First-principles data

1. VZr2Se5S [Cm, #8]: DFT (LDA) (remark: doubtful: it includes the strain energy of another functional's geometry) ΔE_mix vs. P-31m VZr2S6 and P-31m VZr2Se6 0.813 meV per atom